Q: What does ωB97X-D3(BJ) give for gaseous Mo(iPr)F5 (name: pentafluoro(isopropyl)molybdenum)?
A: The Mo(center)–C(ligand) distance is 2.138 Å, the shortest central atom–ligand distance d(Mo–F) is 1.840 Å, the longest center-to-ligand Mo–F distance is 1.856 Å, the smallest carbon–molybdenum–fluorine angle is 77 deg, the largest C–Mo–F bond angle is 136 deg and the F-Mo-F bond angle (min.) is 80 deg.

Task: estimate the PBE0-D3(BJ) result for gaseous MoEtCl5.
Answer: R(Mo-C), central atom-ligand 2.195 Å, shortest centre–ligand Mo–Cl bond length 2.247 Å, longest center-to-ligand Mo-Cl distance 2.388 Å, intrinsic atomic orbital charge on the central Mo 1.24 e and net atomic charge of the central molybdenum atom by Bader partitioning 2.12 e

Task: estimate the ωB97X-D3(BJ) result for the transition state of the gas-phase protolysis MoCp(CO)2(NO) + CH3OH → Mo(CH3O)(CO)2(NO) + CpH (singlet PES).
Answer: breaking molybdenum–carbon bond distance 2.49 Å, Mayer bond order of the breaking Mo–C bond 0.82, breaking hydrogen–oxygen bond distance 1.29 Å, Mayer bond order of the breaking H–O bond 0.33, incipient Mo–O bond distance 2.06 Å and Mayer bond order of the developing molybdenum–oxygen bond 0.44

Task: estimate the ωB97X-D3(BJ) result for the transition state of the gas-phase ligand exchange Mo(CH2CHCH2)Cp(CO)2 + Si2H6 → MoHCp(CO)2 + CH2CHCH2SiH2SiH3 (singlet path).
Answer: breaking molybdenum–carbon bond distance 2.41 Å, Mayer bond order of the breaking Mo–C bond 0.81, breaking silicon–hydrogen bond distance 1.72 Å, Mayer bond order of the breaking Si–H bond 0.36, incipient Mo–H bond distance 1.79 Å and Mayer bond order of the developing molybdenum–hydrogen bond 0.48

Task: estimate the ωB97X-D3(BJ) result for the gas-phase ligand exchange MoH2Cp2 + AlCl3 → MoH2CpCl + AlCpCl2.
Answer: reacting Mo-C bond length in reactant 1 2.22 Å, MBO(Mo–C) for the reacting bond in the first reactant 2.41, Hirshfeld atomic charge on molybdenum in reactant 1 0.35 e, R_Al–Cl (reacting bond in reactant 2) 2.07 Å, Mayer bond order (MBO) of the reactive Al–Cl bond in the second reactant 1.27 and Hirshfeld charge of the aluminum atom in the second reactant 0.54 e

Q: What does ωB97X-D3(BJ) give for the gas-phase protolysis Mo(CH2CHCH2)Cp(CO)2 + HCOOH → Mo(CH2CHCH2)(HCOO)(CO)2 + CpH?
A: The reacting Mo-C bond length in reactant 1 is 2.29 Å, the MBO(Mo–C) for the reacting bond in the first reactant is 1.94, the Hirshfeld atomic charge on molybdenum in reactant 1 is 0.38 e, the R_H–O (reacting bond in reactant 2) is 0.97 Å and the Mayer bond order (MBO) of the reactive H–O bond in the second reactant is 0.95.

Task: estimate the ωB97X-D3(BJ) result for the transition state of the gas-phase ligand exchange Mo(CH2CHCH2)Cp(CO)2 + AlH3 → MoH(CH2CHCH2)(CO)2 + AlH2Cp (step 1 of 2 on the singlet surface).
Answer: Mo-C bond length (bond that breaks during the reaction) 2.36 Å, Mayer bond order for the molybdenum–carbon bond that undergoes cleavage in the reaction 1.35, Al-H bond length (bond that breaks during the reaction) 1.59 Å, Mayer bond order for the aluminum–hydrogen bond that undergoes cleavage in the reaction 0.74, d(Mo–H) for the bond formed by the reaction 2.32 Å and Mo-H Mayer bond order (bond formed by the reaction) 0.18

Q: What does ωB97X-D3(BJ) give for the gas-phase protolysis MoH2Cp2 + CH3OH → MoH2(CH3O)Cp + CpH?
A: The reacting Mo-C bond length in reactant 1 is 2.22 Å, the MBO(Mo–C) for the reacting bond in the first reactant is 2.41, the Hirshfeld atomic charge on molybdenum in reactant 1 is 0.35 e, the R_H–O (reacting bond in reactant 2) is 0.96 Å and the Mayer bond order (MBO) of the reactive H–O bond in the second reactant is 0.98.

Task: estimate the ωB97X-D3(BJ) result for the transition state of the gas-phase ligand exchange MoH2Cp2 + AlH3 → MoH3Cp + AlH2Cp (triplet path).
Answer: breaking molybdenum–carbon bond distance 2.26 Å, Mayer bond order of the breaking Mo–C bond 1.33, breaking aluminum–hydrogen bond distance 1.79 Å, Mayer bond order of the breaking Al–H bond 0.39, incipient Mo–H bond distance 1.76 Å and Mayer bond order of the developing molybdenum–hydrogen bond 0.57

Task: estimate the ωB97X-D3(BJ) result for the transition state of the gas-phase protolysis Mo(CH2CHCH2)Cp(CO)2 + HCl → MoCpCl(CO)2 + CH3CHCH2 (step 2 of 2 on the singlet surface).
Answer: Mo-C bond length (bond that breaks during the reaction) 2.17 Å, Mayer bond order for the molybdenum–carbon bond that undergoes cleavage in the reaction 1.57, H-Cl bond length (bond that breaks during the reaction) 2.27 Å, Mayer bond order for the hydrogen–chlorine bond that undergoes cleavage in the reaction 0.15, d(Mo–Cl) for the bond formed by the reaction 3.48 Å and Mo-Cl Mayer bond order (bond formed by the reaction) 0.16

Task: estimate the ωB97X-D3(BJ) result for the product complex of the gas-phase ligand exchange Mo(CH2CHCH2)Cp(CO)2 + SiH2Cl2 → MoCpCl(CO)2 + SiH2ClCH2CHCH2 (S = 0).
Answer: Mo-C bond length (bond that breaks during the reaction) 2.26 Å, Mayer bond order for the molybdenum–carbon bond that undergoes cleavage in the reaction 1.27, Si-Cl bond length (bond that breaks during the reaction) 4.69 Å, Mayer bond order for the silicon–chlorine bond that undergoes cleavage in the reaction 0.00, d(Mo–Cl) for the bond formed by the reaction 2.49 Å and Mo-Cl Mayer bond order (bond formed by the reaction) 0.86

Q: What does ωB97X-D3(BJ) give for the gas-phase silylation MoCp(CO)2(NO) + SiH4 → Mo(SiH3)(CO)2(NO) + CpH?
A: The reacting Mo-C bond length in reactant 1 is 2.34 Å, the MBO(Mo–C) for the reacting bond in the first reactant is 1.78, the Hirshfeld atomic charge on molybdenum in reactant 1 is 0.36 e, the R_H–Si (reacting bond in reactant 2) is 1.48 Å and the Mayer bond order (MBO) of the reactive H–Si bond in the second reactant is 0.96.

Task: estimate the ωB97X-D3(BJ) result for the transition state of the gas-phase ligand exchange Mo(CH2CHCH2)Cp(CO)2 + AlCl3 → Mo(CH2CHCH2)Cl(CO)2 + AlCpCl2 (step 1 of 2 on the singlet surface).
Answer: Mo-C bond length (bond that breaks during the reaction) 2.37 Å, Mayer bond order for the molybdenum–carbon bond that undergoes cleavage in the reaction 1.38, Al-Cl bond length (bond that breaks during the reaction) 2.18 Å, Mayer bond order for the aluminum–chlorine bond that undergoes cleavage in the reaction 0.81, d(Mo–Cl) for the bond formed by the reaction 2.75 Å and Mo-Cl Mayer bond order (bond formed by the reaction) 0.44

Q: What does ωB97X-D3(BJ) give for the transition state of the gas-phase silylation MoCp(CO)2(NO) + SiH4 → Mo(SiH3)(CO)2(NO) + CpH (singlet PES)?
A: The breaking molybdenum–carbon bond distance is 2.26 Å, the Mayer bond order of the breaking Mo–C bond is 1.72, the breaking hydrogen–silicon bond distance is 2.69 Å, the Mayer bond order of the breaking H–Si bond is 0.00, the incipient Mo–Si bond distance is 2.53 Å and the Mayer bond order of the developing molybdenum–silicon bond is 0.86.

Task: estimate the ωB97X-D3(BJ) result for gaseous Mo(CO)(N2)⁺ (sextet, cation of: carbonyl(dinitrogen)molybdenum).
Answer: d(Mo–C) 2.205 Å, Mo(center)–N(ligand) distance 2.270 Å and C–Mo–N valence angle 180 deg

Task: estimate the ωB97X-D3(BJ) result for gaseous MoMeF3⁺ (doublet, cation of: trifluoro(methyl)molybdenum).
Answer: d(Mo–C) 2.017 Å, shortest central atom–ligand distance d(Mo–F) 1.770 Å, longest center-to-ligand Mo–F distance 1.784 Å, smallest carbon–molybdenum–fluorine angle 100 deg, largest C–Mo–F bond angle 103 deg and F-Mo-F bond angle (min.) 104 deg

Q: What does ωB97X-D3(BJ) give for gaseous Mo(CO)(NO) (name: carbonyl(nitrosyl)molybdenum) (remark: a ground state's spin is unsure)?
A: The d(Mo–C) is 1.910 Å, the d(Mo–N) is 1.739 Å and the C–Mo–N valence angle is 87 deg.

Q: What does PBE0-D3(BJ) give for gaseous Mo(iPr)Cl5?
A: The R(Mo-C), central atom-ligand is 2.267 Å, the shortest centre–ligand Mo–Cl bond length is 2.256 Å, the longest center-to-ligand Mo-Cl distance is 2.370 Å, the intrinsic atomic orbital charge on the central Mo is 1.18 e and the net atomic charge of the central molybdenum atom by Bader partitioning is 2.07 e.

Task: estimate the ωB97X-D3(BJ) result for the gas-phase ligand exchange MoH2Cp2 + AlH3 → MoH3Cp + AlH2Cp.
Answer: reacting Mo-C bond length in reactant 1 2.22 Å, MBO(Mo–C) for the reacting bond in the first reactant 2.41, Hirshfeld atomic charge on molybdenum in reactant 1 0.35 e, R_Al–H (reacting bond in reactant 2) 1.59 Å, Mayer bond order (MBO) of the reactive Al–H bond in the second reactant 0.95 and Hirshfeld charge of the aluminum atom in the second reactant 0.49 e

Task: estimate the ωB97X-D3(BJ) result for the transition state of the gas-phase ligand exchange MoCp(CO)2(NO) + AlCl3 → MoCl(CO)2(NO) + AlCpCl2 (step 1 of 2 on the singlet surface).
Answer: Mo-C bond length (bond that breaks during the reaction) 2.41 Å, Mayer bond order for the molybdenum–carbon bond that undergoes cleavage in the reaction 1.24, Al-Cl bond length (bond that breaks during the reaction) 2.15 Å, Mayer bond order for the aluminum–chlorine bond that undergoes cleavage in the reaction 0.89, d(Mo–Cl) for the bond formed by the reaction 2.90 Å and Mo-Cl Mayer bond order (bond formed by the reaction) 0.34

Task: estimate the ωB97X-D3(BJ) result for gaseous Mo(CO)(PH3)⁺ (sextet, cation of: carbonyl(phosphine)molybdenum).
Answer: d(Mo–C) 2.232 Å, d(Mo–P) 2.586 Å and C–Mo–P valence angle 180 deg

Q: What does ωB97X-D3(BJ) give for the gas-phase silylation Mo(CH2CHCH2)Cp(CO)2 + SiH4 → Mo(SiH3)Cp(CO)2 + CH3CHCH2?
A: The reacting Mo-C bond length in reactant 1 is 2.20 Å, the MBO(Mo–C) for the reacting bond in the first reactant is 1.98, the Hirshfeld atomic charge on molybdenum in reactant 1 is 0.38 e, the R_H–Si (reacting bond in reactant 2) is 1.48 Å and the Mayer bond order (MBO) of the reactive H–Si bond in the second reactant is 0.96.

Q: What does ωB97X-D3(BJ) give for MoO2Br2 + Al(C2H5)3 → MoO2(C2H5)Br + Al(C2H5)2Br (gas-phase ligand exchange)?
A: The d(Mo–C) of the new bond in the first product is 2.09 Å, the Mayer bond index for the Mo-C bond formed in the first product is 1.03, the Hirshfeld stockholder charge on the first product's molybdenum atom is 0.85 e, the newly formed Al–Br bond distance in product 2 is 2.27 Å, the second-product Mayer bond order for the newly created Al–Br bond is 1.12 and the net charge on Al in the second product from Hirshfeld population analysis is 0.54 e.